{"formula": "TaMoN", "sg": "No. 129", "case": "at 300 K", "xc": "r2SCAN", "remark": "metallic, and in good metals electrons carry most of the heat; the lattice part leaves out scattering by electrons, so may be too high", "electronic thermal conductivity at 300 K from the Wiedemann–Franz law (PBEsol+SOC) [W m-1 K-1]": 63, "lattice thermal conductivity κL [W m-1 K-1]": 42, "isotope-pure lattice thermal conductivity (LTC) [W m-1 K-1]": 51, "lattice thermal conductivity of a polycrystal with 100 nm grains [W m-1 K-1]": 22, "lattice thermal diffusivity [mm²/s]": 15, "isochoric heat capacity per unit volume [MJ/(m³ K)]": 2.74, "heat-capacity-weighted anharmonic phonon linewidth as a percentage of frequency": 0.24}
{"formula": "Nb3Rh", "sg": "No. 223", "case": "at 300 K", "xc": "r2SCAN", "remark": "metallic, and in good metals electrons carry most of the heat; the lattice part leaves out scattering by electrons, so may be too high", "electronic part of the thermal conductivity at 300 K derived from the electrical resistivity via the W–F law [W m-1 K-1]": 23, "lattice thermal conductivity κL [W m-1 K-1]": 36, "isotope-pure lattice thermal conductivity (LTC) [W m-1 K-1]": 36, "lattice thermal conductivity of a polycrystal with 100 nm grains [W m-1 K-1]": 21, "lattice thermal diffusivity [mm²/s]": 15, "isochoric heat capacity per unit volume [MJ/(m³ K)]": 2.30, "heat-capacity-weighted anharmonic phonon linewidth as a percentage of frequency": 0.24}
{"formula": "Pd5B2", "sg": "C2/c", "case": "at 300 K", "xc": "r2SCAN", "remark": "metallic, and in good metals electrons carry most of the heat; the lattice part leaves out scattering by electrons, so may be too high", "electronic part of the thermal conductivity at 300 K derived from the electrical resistivity via the W–F law [W m-1 K-1]": 38, "lattice thermal conductivity κL [W m-1 K-1]": 2.8, "isotope-pure lattice thermal conductivity (LTC) [W m-1 K-1]": 2.8, "lattice thermal conductivity of a polycrystal with 100 nm grains [W m-1 K-1]": 2.3, "lattice thermal diffusivity [mm²/s]": 0.93, "isochoric heat capacity per unit volume [MJ/(m³ K)]": 2.98, "heat-capacity-weighted anharmonic phonon linewidth as a percentage of frequency": 3.4}
{"formula": "zirconium digermanide", "sg": "No. 63", "case": "at 300 K", "xc": "r2SCAN", "remark": "metallic, and in good metals electrons carry most of the heat; the lattice part leaves out scattering by electrons, so may be too high", "electronic part of the thermal conductivity at 300 K derived from the electrical resistivity via the W–F law [W m-1 K-1]": 27, "κL along a [W m-1 K-1]": 17, "b-axis lattice thermal conductivity [W m-1 K-1]": 6.7, "phonon thermal conductivity parallel to c [W m-1 K-1]": 19}
{"formula": "dimolybdenum carbide", "sg": "No. 60", "case": "at 300 K", "xc": "r2SCAN", "remark": "metallic, and in good metals electrons carry most of the heat; the lattice part leaves out scattering by electrons, so may be too high", "electronic part of the thermal conductivity at 300 K derived from the electrical resistivity via the W–F law [W m-1 K-1]": 22, "κL along a [W m-1 K-1]": 20, "b-axis lattice thermal conductivity [W m-1 K-1]": 21, "phonon thermal conductivity parallel to c [W m-1 K-1]": 23, "measured": "Mo2C (phase not stated): thermal conductivity = 31.8 W/(m K) (298 K)"}
{"formula": "alpha-pentatantalum trisilicide", "case": "at 300 K", "xc": "r2SCAN", "remark": "metallic, and in good metals electrons carry most of the heat; the lattice part leaves out scattering by electrons, so may be too high", "electronic part of the thermal conductivity at 300 K derived from the electrical resistivity via the W–F law [W m-1 K-1]": 9.9, "κL along a [W m-1 K-1]": 12, "b-axis lattice thermal conductivity [W m-1 K-1]": 12, "phonon thermal conductivity parallel to c [W m-1 K-1]": 11, "measured": "thermal conductivity = 9.965 W/(m K) (293 K), thermal conductivity = 9.96 W/(m K) (293 K)"}
{"formula": "Ca3Pd2", "sg": "R-3", "case": "at 300 K", "xc": "r2SCAN", "remark": "metallic, and in good metals electrons carry most of the heat; the lattice part leaves out scattering by electrons, so may be too high", "electronic part of the thermal conductivity at 300 K derived from the electrical resistivity via the W–F law [W m-1 K-1]": 36, "κL along a [W m-1 K-1]": 1.2, "b-axis lattice thermal conductivity [W m-1 K-1]": 1.2, "phonon thermal conductivity parallel to c [W m-1 K-1]": 1.3}
{"formula": "Sc5Si3", "sg": "No. 193", "case": "at 300 K", "xc": "r2SCAN", "remark": "metallic, and in good metals electrons carry most of the heat; the lattice part leaves out scattering by electrons, so may be too high", "electronic part of the thermal conductivity at 300 K derived from the electrical resistivity via the W–F law [W m-1 K-1]": 7.9, "lattice thermal conductivity κL [W m-1 K-1]": 6.7, "isotope-pure lattice thermal conductivity (LTC) [W m-1 K-1]": 6.7, "lattice thermal conductivity of a polycrystal with 100 nm grains [W m-1 K-1]": 4.3, "lattice thermal diffusivity [mm²/s]": 3.5, "isochoric heat capacity per unit volume [MJ/(m³ K)]": 1.91, "heat-capacity-weighted anharmonic phonon linewidth as a percentage of frequency": 1.3}
{"formula": "CrAu4", "sg": "No. 87", "case": "at 300 K", "xc": "r2SCAN", "remark": "metallic, and in good metals electrons carry most of the heat; the lattice part leaves out scattering by electrons, so may be too high", "κe at 300 K (Wiedemann–Franz, PBEsol) [W m-1 K-1]": 92, "lattice thermal conductivity κL [W m-1 K-1]": 1.7, "isotope-pure lattice thermal conductivity (LTC) [W m-1 K-1]": 1.7, "lattice thermal conductivity of a polycrystal with 100 nm grains [W m-1 K-1]": 1.4, "lattice thermal diffusivity [mm²/s]": 0.74, "isochoric heat capacity per unit volume [MJ/(m³ K)]": 2.37, "heat-capacity-weighted anharmonic phonon linewidth as a percentage of frequency": 3.6}
{"formula": "omega-Zr", "sg": "P6/mmm", "case": "at 300 K", "xc": "r2SCAN", "remark": "metallic, and in good metals electrons carry most of the heat; the lattice part leaves out scattering by electrons, so may be too high", "electronic part of the thermal conductivity at 300 K derived from the electrical resistivity via the W–F law [W m-1 K-1]": 18, "κL along a [W m-1 K-1]": 8.2, "b-axis lattice thermal conductivity [W m-1 K-1]": 8.2, "phonon thermal conductivity parallel to c [W m-1 K-1]": 18, "measured": "Zr (hexagonal, P63/mmc): thermal conductivity = 22.7 W/(m K) (298 K)"}
{"formula": "Ba2Nb5O9", "sg": "P4/mmm", "case": "at 300 K", "xc": "r2SCAN", "remark": "metallic, and in good metals electrons carry most of the heat; the lattice part leaves out scattering by electrons, so may be too high", "electronic part of the thermal conductivity at 300 K derived from the electrical resistivity via the W–F law [W m-1 K-1]": 31, "lattice thermal conductivity κL [W m-1 K-1]": 9.5, "isotope-pure lattice thermal conductivity (LTC) [W m-1 K-1]": 9.6, "lattice thermal conductivity of a polycrystal with 100 nm grains [W m-1 K-1]": 6.4, "lattice thermal diffusivity [mm²/s]": 3.8, "isochoric heat capacity per unit volume [MJ/(m³ K)]": 2.51, "heat-capacity-weighted anharmonic phonon linewidth as a percentage of frequency": 1.2}
{"formula": "hexagonal tantalum disilicide", "case": "at 300 K", "xc": "r2SCAN", "remark": "metallic, and in good metals electrons carry most of the heat; the lattice part leaves out scattering by electrons, so may be too high", "electronic part of the thermal conductivity at 300 K derived from the electrical resistivity via the W–F law [W m-1 K-1]": 25, "lattice thermal conductivity κL [W m-1 K-1]": 19, "isotope-pure lattice thermal conductivity (LTC) [W m-1 K-1]": 19, "lattice thermal conductivity of a polycrystal with 100 nm grains [W m-1 K-1]": 8.3, "lattice thermal diffusivity [mm²/s]": 7.6, "isochoric heat capacity per unit volume [MJ/(m³ K)]": 2.50, "heat-capacity-weighted anharmonic phonon linewidth as a percentage of frequency": 0.54, "measured": "thermal conductivity = 21.8 W/(m K) (298 K)"}
{"formula": "YSi3", "sg": "No. 139", "case": "at 300 K", "xc": "r2SCAN", "remark": "metallic, and in good metals electrons carry most of the heat; the lattice part leaves out scattering by electrons, so may be too high", "electronic part of the thermal conductivity at 300 K derived from the electrical resistivity via the W–F law [W m-1 K-1]": 19, "κL along a [W m-1 K-1]": 3.2, "b-axis lattice thermal conductivity [W m-1 K-1]": 3.2, "phonon thermal conductivity parallel to c [W m-1 K-1]": 3.6}
{"formula": "ordered Hf0.5Zr0.5C", "sg": "No. 123", "case": "at 300 K", "xc": "r2SCAN", "remark": "metallic, and in good metals electrons carry most of the heat; the lattice part leaves out scattering by electrons, so may be too high", "electronic part of the thermal conductivity at 300 K derived from the electrical resistivity via the W–F law [W m-1 K-1]": 44, "lattice thermal conductivity κL [W m-1 K-1]": 38, "isotope-pure lattice thermal conductivity (LTC) [W m-1 K-1]": 47, "lattice thermal conductivity of a polycrystal with 100 nm grains [W m-1 K-1]": 21, "lattice thermal diffusivity [mm²/s]": 16, "isochoric heat capacity per unit volume [MJ/(m³ K)]": 2.45, "heat-capacity-weighted anharmonic phonon linewidth as a percentage of frequency": 0.54}
{"formula": "L12 VRh3", "case": "at 300 K", "xc": "r2SCAN", "remark": "metallic, and in good metals electrons carry most of the heat; the lattice part leaves out scattering by electrons, so may be too high", "electronic part of the thermal conductivity at 300 K derived from the electrical resistivity via the W–F law [W m-1 K-1]": 70, "lattice thermal conductivity κL [W m-1 K-1]": 17, "isotope-pure lattice thermal conductivity (LTC) [W m-1 K-1]": 17, "lattice thermal conductivity of a polycrystal with 100 nm grains [W m-1 K-1]": 14, "lattice thermal diffusivity [mm²/s]": 6.0, "isochoric heat capacity per unit volume [MJ/(m³ K)]": 2.89, "heat-capacity-weighted anharmonic phonon linewidth as a percentage of frequency": 0.72}
{"formula": "ordered TiGe0.25Si0.75", "sg": "No. 11", "case": "at 300 K", "xc": "r2SCAN", "remark": "metallic, and in good metals electrons carry most of the heat; the lattice part leaves out scattering by electrons, so may be too high", "electronic part of the thermal conductivity at 300 K derived from the electrical resistivity via the W–F law [W m-1 K-1]": 29, "κL along a [W m-1 K-1]": 19, "b-axis lattice thermal conductivity [W m-1 K-1]": 19, "phonon thermal conductivity parallel to c [W m-1 K-1]": 14}
{"formula": "zirconium tritelluride", "sg": "No. 11", "case": "at 300 K", "xc": "r2SCAN+rVV10", "remark": "metallic, and in good metals electrons carry most of the heat; the lattice part leaves out scattering by electrons, so may be too high", "electronic thermal conductivity at 300 K from the Wiedemann–Franz law (PBEsol+SOC) [W m-1 K-1]": 18, "lattice thermal conductivity κL [W m-1 K-1]": 4.0, "isotope-pure lattice thermal conductivity (LTC) [W m-1 K-1]": 4.1, "lattice thermal conductivity of a polycrystal with 100 nm grains [W m-1 K-1]": 2.8, "lattice thermal diffusivity [mm²/s]": 2.9, "isochoric heat capacity per unit volume [MJ/(m³ K)]": 1.36, "heat-capacity-weighted anharmonic phonon linewidth as a percentage of frequency": 2.0}
{"formula": "hcp titanium", "case": "at 300 K", "xc": "r2SCAN", "remark": "metallic, and in good metals electrons carry most of the heat; the lattice part leaves out scattering by electrons, so may be too high", "electronic part of the thermal conductivity at 300 K derived from the electrical resistivity via the W–F law [W m-1 K-1]": 16, "κL along a [W m-1 K-1]": 15, "b-axis lattice thermal conductivity [W m-1 K-1]": 15, "phonon thermal conductivity parallel to c [W m-1 K-1]": 17, "measured": "thermal conductivity = 21.9 W/(m K) (hexagonal, 298 K), thermal conductivity = 21 W/(m K) (298 K)"}
{"formula": "Nb5B6", "sg": "No. 65", "case": "at 300 K", "xc": "r2SCAN", "remark": "metallic, and in good metals electrons carry most of the heat; the lattice part leaves out scattering by electrons, so may be too high", "electronic part of the thermal conductivity at 300 K derived from the electrical resistivity via the W–F law [W m-1 K-1]": 59, "lattice thermal conductivity κL [W m-1 K-1]": 110, "isotope-pure lattice thermal conductivity (LTC) [W m-1 K-1]": 110, "lattice thermal conductivity of a polycrystal with 100 nm grains [W m-1 K-1]": 36, "lattice thermal diffusivity [mm²/s]": 39, "isochoric heat capacity per unit volume [MJ/(m³ K)]": 2.72, "heat-capacity-weighted anharmonic phonon linewidth as a percentage of frequency": 0.23}
{"formula": "orthorhombic MnCoSi", "sg": "No. 62", "case": "at 300 K", "xc": "r2SCAN", "remark": "metallic, and in good metals electrons carry most of the heat; the lattice part leaves out scattering by electrons, so may be too high", "κe at 300 K (Wiedemann–Franz, PBEsol) [W m-1 K-1]": 13, "lattice thermal conductivity κL [W m-1 K-1]": 13, "isotope-pure lattice thermal conductivity (LTC) [W m-1 K-1]": 13, "lattice thermal conductivity of a polycrystal with 100 nm grains [W m-1 K-1]": 8.6, "lattice thermal diffusivity [mm²/s]": 4.4, "isochoric heat capacity per unit volume [MJ/(m³ K)]": 2.99, "heat-capacity-weighted anharmonic phonon linewidth as a percentage of frequency": 0.79}
{"formula": "GeAsTe3", "sg": "No. 11", "case": "at 300 K", "xc": "r2SCAN+rVV10", "remark": "metallic, and in good metals electrons carry most of the heat; the lattice part leaves out scattering by electrons, so may be too high", "κe at 300 K (Wiedemann–Franz, r2SCAN) [W m-1 K-1]": 5.2, "lattice thermal conductivity κL [W m-1 K-1]": 0.77, "isotope-pure lattice thermal conductivity (LTC) [W m-1 K-1]": 0.78, "lattice thermal conductivity of a polycrystal with 100 nm grains [W m-1 K-1]": 0.68, "lattice thermal diffusivity [mm²/s]": 0.55, "isochoric heat capacity per unit volume [MJ/(m³ K)]": 1.41, "heat-capacity-weighted anharmonic phonon linewidth as a percentage of frequency": 6.4}
{"formula": "Ta3B4", "sg": "No. 71", "case": "at 300 K", "xc": "r2SCAN", "remark": "metallic, and in good metals electrons carry most of the heat; the lattice part leaves out scattering by electrons, so may be too high", "electronic part of the thermal conductivity at 300 K derived from the electrical resistivity via the W–F law [W m-1 K-1]": 76, "lattice thermal conductivity κL [W m-1 K-1]": 57, "isotope-pure lattice thermal conductivity (LTC) [W m-1 K-1]": 58, "lattice thermal conductivity of a polycrystal with 100 nm grains [W m-1 K-1]": 24, "lattice thermal diffusivity [mm²/s]": 20, "isochoric heat capacity per unit volume [MJ/(m³ K)]": 2.84, "heat-capacity-weighted anharmonic phonon linewidth as a percentage of frequency": 0.44}
{"formula": "Zr2Al4C5", "sg": "No. 166", "case": "at 300 K", "xc": "r2SCAN", "remark": "metallic, and in good metals electrons carry most of the heat; the lattice part leaves out scattering by electrons, so may be too high", "electronic part of the thermal conductivity at 300 K derived from the electrical resistivity via the W–F law [W m-1 K-1]": 13, "κL along a [W m-1 K-1]": 29, "b-axis lattice thermal conductivity [W m-1 K-1]": 29, "phonon thermal conductivity parallel to c [W m-1 K-1]": 10}
{"formula": "Cu6Sn5", "sg": "C2/c", "case": "at 300 K", "xc": "r2SCAN", "remark": "metallic, and in good metals electrons carry most of the heat; the lattice part leaves out scattering by electrons, so may be too high", "κe at 300 K (Wiedemann–Franz, PBEsol) [W m-1 K-1]": 65, "κL along a [W m-1 K-1]": 1.6, "b-axis lattice thermal conductivity [W m-1 K-1]": 1.5, "phonon thermal conductivity parallel to c [W m-1 K-1]": 1.5, "measured": "Cu6Sn5 (phase not stated): thermal conductivity = 34.1 W/(m K); Cu6Sn5 (η, P63/mmc): thermal conductivity = 34.1 W/(m K) (298 K)"}
{"formula": "AlTi4N3", "sg": "No. 194", "case": "at 300 K", "xc": "r2SCAN", "remark": "metallic, and in good metals electrons carry most of the heat; the lattice part leaves out scattering by electrons, so may be too high", "electronic part of the thermal conductivity at 300 K derived from the electrical resistivity via the W–F law [W m-1 K-1]": 16, "lattice thermal conductivity κL [W m-1 K-1]": 32, "isotope-pure lattice thermal conductivity (LTC) [W m-1 K-1]": 34, "lattice thermal conductivity of a polycrystal with 100 nm grains [W m-1 K-1]": 19, "lattice thermal diffusivity [mm²/s]": 12, "isochoric heat capacity per unit volume [MJ/(m³ K)]": 2.76, "heat-capacity-weighted anharmonic phonon linewidth as a percentage of frequency": 0.48, "measured": "thermal conductivity = 12 W/(m K) (ceramic)"}
{"formula": "MoN", "sg": "P63/mmc", "case": "at 300 K", "xc": "r2SCAN", "remark": "metallic, and in good metals electrons carry most of the heat; the lattice part leaves out scattering by electrons, so may be too high", "electronic part of the thermal conductivity at 300 K derived from the electrical resistivity via the W–F law [W m-1 K-1]": 39, "κL along a [W m-1 K-1]": 27, "b-axis lattice thermal conductivity [W m-1 K-1]": 27, "phonon thermal conductivity parallel to c [W m-1 K-1]": 20, "measured": "MoN (phase not stated): thermal conductivity = 16 W/(m K) (ceramic, 298 K, pressed and sintered)"}
{"formula": "Pt3Si", "sg": "No. 12", "case": "at 300 K", "xc": "r2SCAN", "remark": "metallic, and in good metals electrons carry most of the heat; the lattice part leaves out scattering by electrons, so may be too high", "electronic part of the thermal conductivity at 300 K derived from the electrical resistivity via the W–F law [W m-1 K-1]": 26, "lattice thermal conductivity κL of an individual 100 nm crystallite along the a axis [W m-1 K-1]": 2.8, "κL ∥ b (within one 100 nm grain) [W m-1 K-1]": 1.6, "grain-interior phonon thermal conductivity parallel to c at 100 nm grain size [W m-1 K-1]": 2.5}